First-principles data

gas-phase dissociative ionization e⁻ + InMe2(dmp) → InMe2⁺ + dmp + 2 e⁻, dmp: 3-dimethylaminopropyl | PBE0-D3(BJ)//ωB97X-D3(BJ) (remark: not checked against measurements) | thermochemical threshold at 0 K 8.89 eV
electron-induced dipolar dissociation (DD) of an isolated In(NH$_{2}$) molecule into In⁺ and [NH$_{2}$]⁻ | CCSD(T)//ωB97X-D3(BJ) (remark: not checked against measurements) | thermochemical threshold at 0 K 8.09 eV